At the r²SCAN level, triclinic Sc5C2Cl9 [P-1] shows a volumetric mass density of 2.56 g cm⁻³, a signed distance to the hull of all other phases (positive above) of 98 meV/atom and a cohesion energy of 4.92 eV atom⁻¹.
At the r²SCAN level, monoclinic CaAs2P [C2/m] shows a volumetric mass density of 4.10 g cm⁻³, a signed distance to the hull of all other phases (positive above) of 7 meV/atom, a cohesion energy of 3.50 eV atom⁻¹ and a density of states at the Fermi energy of 0.02 per eV per atom.
According to r²SCAN, thortveitite (Sc2Si2O7) has a volumetric mass density of 3.39 g cm⁻³, a signed distance to the hull of all other phases (positive above) of -31 meV/atom and a cohesion energy of 6.83 eV atom⁻¹. In the lab, Sc2Si2O7 (C2/m) shows a density of 3.39 g/cm³.
At the r²SCAN level, Sr2FeO3 [Immm] shows a volumetric mass density of 5.18 g cm⁻³, a signed distance to the hull of all other phases (positive above) of 36 meV/atom and a cohesion energy of 5.29 eV atom⁻¹.